DFT results

methyl-terminated amorphous SiO2 with residual OH (2.8 Si-CH3 and 1.4 OH per nm²), a model of SiOCH, reaction O-H* + Ru(cymene)(chd) → O-Ru(cymene)(chd·H)* (Ru(cymene)(chd) = (1,3-cyclohexadiene)(p-cymene)ruthenium) at a full inhibitor layer of (dimethylamino)trimethylsilane (bound by SiMe3(NMe2) + H* → SiC3H9* + C2H7N; 0.7 per nm²), 1.45 nm² cell / ωB97M-V//r2SCAN+rVV10 (remark: not checked against measurements; from a constrained structure, not a true saddle; one patch of a glass that a learned potential made; the slab may have a lower form) / ETS relative to the separated reactants: 0.82 eV / barrier height measured from the adsorbed state: 1.77 eV / transition-state destabilization by the inhibitor (positive if raised), inhibited minus uninhibited surface at their respective best sites: 0.92 eV